When Ti2FeCoSi in Cm is calculated with DFT (r2SCAN), the E_f is -0.5 eV/atom. When MgBeSiC2 in P3m1 is calculated with DFT (r2SCAN), the computed Eg is 1.7 eV.